First-principles data

r2SCAN run on nitrided SiO2 on Si(110), Si dangling bond (backed by three Si, a centre of the Pb family) near the interface, 1.0 Å into the Si from interface 2 (remark: one site in one model; one charge is only metastable; the same calculation in HSE06 failed its lab check) finished: thermodynamic transition level ε(+1/0) relative to the Si valence band maximum = -0.12 eV